{"compound": "GeAs2Te4", "space_group": "#8", "method": "rev-vdW-DF2", "atomic volume [A^3/atom]": 28.0}
{"compound": "CaTi2O4-type magnesium aluminum oxide", "system": "sodium-on-aluminum substitution, Na doping level: 12.5%", "method": "MS1", "net magnetic moment of the simulation cell (spin only) [μ_B]": 1.998, "maximum atom-resolved spin moment [μ_B]": 0.534}
{"compound": "GeSi2C2Sn", "space_group": "P63mc", "system": "neutral Sn-on-Si antisite (3-fold site), 36-atom cell", "method": "DFT-r2SCAN", "mean outward relaxation of the nearest neighbours around the defect [Å]": 0.251, "max. displacement of host atoms [Å]": 0.251}
{"compound": "barium yttrium copper germanide BaYCu2Ge2", "space_group": "#164", "system": "neutral oxygen interstitial, periodic cell with 24 atoms", "method": "DFT-HSE06", "electronic density of states near the Fermi level (within about 0.4 eV) [states/eV per atom]": 0.262}
{"compound": "zirconium gold germanide Zr2AuGe2", "space_group": "#127", "system": "(100) face, t_film = 6.8 Å", "method": "DFT-PBEsol", "E_vac − E_F [eV]": 3.46}
{"compound": "intermetallic Fe2CuAl3", "space_group": "#123", "method": "DFT-PBEsol", "C13 [GPa]": 126.0, "C33 [GPa]": 243.5, "C44 [GPa]": 127.0, "maximum atom-resolved spin moment [μ_B]": 0.162, "ν_H": 0.265, "longitudinal sound speed in the polycrystalline material [km s⁻¹]": 7.038}
{"compound": "silver manganese selenide AgMnSe2", "space_group": "#164", "system": "(11-20) face, t_film = 5.6 Å", "method": "DFT-r2SCAN", "electronic density of states near the Fermi level (within about 0.2 eV) [states/eV per atom]": 0.409, "near-E_F spin polarization [%]": 99.94, "maximum atom-resolved spin moment [μ_B]": 4.227}
{"compound": "titanium tantalum silicide Ti2TaSi6", "space_group": "#21", "system": "(001) face, t_film = 6.5 Å", "method": "r2SCAN+SOC", "electronic density of states near the Fermi level (within about 0.2 eV) [states/eV per atom]": 0.875}
{"compound": "zirconium niobium vanadium nitride Zr2NbVN4", "space_group": "#1", "method": "DFT-r2SCAN", "atomic volume [A^3/atom]": 11.1}
{"compound": "barium niobium oxide BaNb7O9", "space_group": "#123", "system": "silver-on-niobium substitution (site 3 of 3), Ag doping level: 7.14%", "method": "N12", "electronic density of states near the Fermi level (within about 0.4 eV) [states/eV per atom]": 0.331}
{"compound": "MgSc2Ir", "system": "(110) film, about 9 Å thick (on the ordered crystal's own axes)", "method": "mBEEF", "E_vac − E_F [eV]": 3.67}
{"compound": "TiAg4", "space_group": "C2/m", "system": "W substituting for Ti, 1 in 6", "method": "optB88-vdW", "electronic density of states near the Fermi level (within about 0.4 eV) [states/eV per atom]": 0.845}
{"compound": "AlGa2In3GeSb5", "space_group": "#42", "system": "dopants far apart", "method": "DFT-r2SCAN", "a-axis length [Å]": 8.795, "lattice parameter b [Å]": 8.810, "c-axis length [Å]": 38.26, "minimum Ge–Ge separation [Å]": 6.863}
{"compound": "Sn4Ge5Si7", "space_group": "Cm", "system": "Pb substituting for Si (site 1 of 7), 1 in 14", "method": "DFT-HSE06", "electronic density of states near the Fermi level (within about 0.4 eV) [states/eV per atom]": 0.036}
{"compound": "(010) CsClF2 surface", "space_group": "#58", "system": "t_film = 7.6 Å", "method": "DFT-HSE06", "theoretical direct band gap [eV]": 6.064}
{"compound": "intermetallic CuAl7", "space_group": "#225", "method": "MGGAC", "remark": "doubtful: the k-mesh, or the interpolation on it, may be too coarse", "electronic density of states near the Fermi level (within about 0.4 eV) [states/eV per atom]": 0.287}
{"compound": "AgCuHgGeTe4", "space_group": "I-4", "system": "Ga substituting for Hg, 1 in 5", "method": "DFT-r2SCAN", "remark": "doubtful", "substitution energy [eV]": -0.18}
{"compound": "CoNiB2", "space_group": "C2/m", "method": "LAK", "electronic density of states near the Fermi level (within about 0.4 eV) [states/eV per atom]": 0.409}
{"compound": "manganese disilicide", "system": "(001) slab, ≈15-Å-thick layer", "method": "DFT-PBEsol", "electronic density of states near the Fermi level (within about 0.2 eV) [states/eV per atom]": 0.519, "near-E_F spin polarization [%]": 20.56, "maximum atom-resolved spin moment [μ_B]": 0.912}
{"compound": "MgZn2P2", "space_group": "P-3m1", "system": "(11-20) surface, 3.9 Å film", "method": "WC", "theoretical direct band gap [eV]": 1.423}
{"compound": "titanium niobium silicide TiNb2Si2", "space_group": "#127", "system": "(100) face, t_film = 10.0 Å", "method": "vdW-DF2", "electronic density of states near the Fermi level (within about 0.2 eV) [states/eV per atom]": 0.868}
{"compound": "(11-20) GaIn3P2Sb2 surface", "space_group": "#160", "system": "t_film = 10.8 Å", "method": "DFT-HSE06", "theoretical direct band gap [eV]": 1.395}
{"compound": "intermetallic Sc4PdZnGa2", "system": "(11-20) slab, slab thickness ca. 9 Å, Miller indices {110} in the underlying cubic lattice, Sn substitution at the outermost Ga positions", "method": "DFT-PBEsol", "electronic density of states near the Fermi level (within about 0.2 eV) [states/eV per atom]": 0.766}
{"compound": "niobium titanium carbide NbTi5C6", "space_group": "#12", "system": "(010) face, t_film = 4.6 Å", "method": "DFT-r2SCAN", "E_vac − E_F [eV]": 3.96}